Within DFT-r2SCAN, MgPt5Bi (P4/mmm) is found to have a B0 of 170 GPa. rhombohedral PdCa₂Si (R3m) was studied in r²SCAN+rVV10, where its real permittivity ε′ at 633 nm equals -5.9 and its imaginary permittivity ε″ at 633 nm equals 5.3. Within DFT-r2SCAN, hexagonal MnZr₃Hf₃Te₂ (P-62m) is found to have an average Bader volume of Hf of 19.4 Å^3, an average Bader volume of Zr of 17.3 Å^3, an average Bader volume of Mn of 20.9 Å^3 and an average Bader volume of Te of 29.5 Å^3. hexagonal Sn₂In₃NiY₃ (P-62m) was studied in DFT-r2SCAN, where its B0 equals 71 GPa. hexagonal CuHoGe (P6₃mc) was studied in DFT-r2SCAN, where its Vzz(Cu) equals 4.37 ×10²¹ V/m², its asymmetry parameter η of the Cu EFG tensor equals 0.00, its absolute value of the nuclear quadrupole coupling constant of copper equals 23.3 MHz, its highest NQR transition frequency for Cu equals 11.6 MHz, its Vzz(Ge) equals 3.58 ×10²¹ V/m² and its asymmetry parameter η of the Ge EFG tensor equals 0.00. Within DFT-r2SCAN, orthorhombic GaYCaGe (Amm2) is found to have an electronic DOS at the Fermi energy of 0.51 per eV per atom. Within DFT-r2SCAN, Pd12InSb3 (P4/mmm) is found to have an unscreened Drude plasma energy of 3.26 eV, a lowest principal unscreened plasma frequency of 2.67 eV, a lowest volume plasmon energy Ep of 21.12 eV, a quasi-static Q_LSPR (−ε1/ε2) at 633 nm of 0.20, a solar-weighted absorptance of an optically thick sample of 37 % and a VLT (10 nm film) of 16 %. orthorhombic CoTl₃Br₆ (Cmc2₁) was studied in r²SCAN+U+rVV10, where its net magnetization equals 0.23 μB per atom. Within r²SCAN+U, monoclinic NpSrRb₂O₄ (P2/m) is found to have a net magnetization of 0.38 μB per atom. Within r²SCAN+rVV10, monoclinic NpYNa₂Te₄ (P2/m) is found to have a ΔHf of -1.46 eV atom⁻¹. Within DFT-r2SCAN, hexagonal ZnPd₃Mg₅ (P6₃/mcm) is found to have a ⟨q_Bader⟩(Mg) of 1.54 e, a ⟨q_Bader⟩(Pd) of -2.37 e and a ⟨q_Bader⟩(Zn) of -0.58 e. Within DFT-HSE06, NaYCo2F8 (Cmmm) is found to have a calculated minimum direct energy gap of 5.05 eV. The 155Gd Mössbauer spectrum of GdCuTeS (P21/c) was studied in DFT-r2SCAN, where its gadolinium isomer shift δIS (rel. to source in SmPd₃ matrix) equals 0.64 mm/s, its e²qQ for Gd equals -4.41 mm/s, its Vzz(Gd) equals -10.0 ×10²¹ V/m² and its asymmetry parameter η of the Gd EFG tensor equals 0.66. Within DFT-r2SCAN, TiMnRuGe (I-4m2) is found to have a ⟨q_Bader⟩(Ti) of 1.29 e, a ⟨q_Bader⟩(Mn) of 0.31 e, a ⟨q_Bader⟩(Ru) of -1.09 e and a ⟨q_Bader⟩(Ge) of -0.50 e. Sc6SiTe3Se2 (C2/m) was studied in DFT-r2SCAN, where its reflectivity at 450 nm equals 30 %, its reflectivity at 550 nm equals 31 %, its reflectivity at 633 nm equals 31 % and its reflectivity at 650 nm equals 31 %. tetragonal SnCo₂Mg₂ (P4/mbm) was studied in DFT-r2SCAN, where its calculated SOC-corrected band gap equals 0.00 eV. tetragonal SnAu₂Cu₂ (P4/mbm) was studied in DFT-r2SCAN, where its volume-normalised absorption cross-section of a small spherical particle in water over 400–700 nm equals 16 μm²/μm³ and its volume-normalised absorption cross-section of a small spherical particle in water over 700–1350 nm equals 2.2 μm²/μm³. monoclinic RhCr₂Ag₂S₆ (C2/m) was studied in DFT-r2SCAN, where its nearest-neighbour Cr–S distance equals 2.34 Å, its nearest-neighbour Rh–S distance equals 2.35 Å and its nearest-neighbour Ag–S distance equals 2.36 Å. rhombohedral AlNi₄Si₃ (R3) was studied in DFT-r2SCAN, where its B0 equals 199 GPa. Sr3MgIn (Cmcm) was studied in DFT-r2SCAN, where its CIELAB lightness L* equals 78, its a* value equals 2, its b* equals -2 and its C* value in CIELAB color space equals 3. Within DFT-r2SCAN, orthorhombic GaPt₂Mg₆ (Immm) is found to have a volume-normalised absorption cross-section of a small spherical particle in water over 400–700 nm of 18 μm²/μm³ and a volume-normalised absorption cross-section of a small spherical particle in water over 700–1350 nm of 2.9 μm²/μm³. hexagonal SnNbTiN (P-6m2) was studied in DFT-r2SCAN, where its imaginary part of the dielectric constant due to interband transitions at 0.5 eV equals 60, its imaginary part of the dielectric constant due to interband transitions at 0.75 eV equals 51, its imaginary part of the dielectric constant due to interband transitions at 1 eV equals 32, its imaginary part of the dielectric constant due to interband transitions at 1.25 eV equals 32, its imaginary part of the dielectric constant due to interband transitions at 1.5 eV equals 24 and its imaginary part of the dielectric constant due to interband transitions at 2 eV equals 15. Within r²SCAN with spin–orbit coupling, monoclinic ordered CaTe₀.₂₅Se₀.₇₅ (P2/c) is found to have an Eg (r2SCAN+SOC) of 2.03 eV. tetragonal Sn₂CuMgLa (I-4m2) was studied in DFT-r2SCAN, where its Vzz(Sn) equals 15.1 ×10²¹ V/m² and its asymmetry parameter η of the Sn EFG tensor equals 0.59. monoclinic C₆H₆ClNO₂S (Cc) was studied in r²SCAN+rVV10 shifted to the HSE06 gap, where its energy at which direct absorption first reaches 1 per micrometre equals 5.02 eV, its calculated E_onset − Eg equals 0.01 eV, its energy at which direct absorption first reaches 10 per micrometre equals 5.07 eV, its absorption coefficient at 589 nm from direct transitions equals 0.00 per μm and its ideal solar cell efficiency η (thickness L = 0.5 μm, direct absorption) equals 0.0 %. Within r²SCAN+rVV10, tetragonal Ru₂Cs₃OCl₁₀ (I4/mmm) is found to have a ruthenium 4d density of states at the Fermi energy per eV per ruthenium atom of 2.30, an oxygen 2p density of states at the Fermi energy per eV per oxygen atom of 0.001 and a chlorine 3p density of states at the Fermi energy per eV per chlorine atom of 0.30. Within r²SCAN+rVV10, monoclinic RhRb₂Cl₄F₂ (C2/m) is found to have a local magnetic moment on Rh of 0.56 μB and a local magnetic moment on F of 0.07 μB. tetragonal Cu₂DyTbO₂Se₂ (P4mm) was studied in DFT-r2SCAN, where its n-type DOS effective mass equals 0.27 mₑ, its CB effective density of states at room temperature equals 3.6e+18 cm⁻³, its energy separation to the next conduction band equals 0.55 eV, its mh* equals 0.84 mₑ, its valence-band density-of-states effective mass equals 2.4 mₑ and its effective valence band density of states (300 K) equals 9.6e+19 cm⁻³. Y2Te (Pnma) was studied in r²SCAN+rVV10, where its saturation magnetic polarisation Js equals 0.031 T and its Fermi-level spin polarization equals 22 %. tetragonal Au₂AgV (P4/mmm) was studied in DFT-r2SCAN, where its CIELAB lightness L* equals 84, its a* value equals -2, its b* equals 4 and its C* value in CIELAB color space equals 4. Within r²SCAN+rVV10 shifted to the HSE06 gap, orthorhombic RuC₄O₄ (Ibam) is found to have a RI (long-wavelength limit) of 2.07, an electronic dielectric constant of 4.29, a RI at 589 nm of 2.21, a long-wavelength Δn of 0.077, a birefringence Δn at 589 nm of 0.067 and an Abbe value of 9.1. Within DFT-r2SCAN, monoclinic YCs₄F₇ (C2/m) is found to have a conduction-band effective mass of 0.59 mₑ.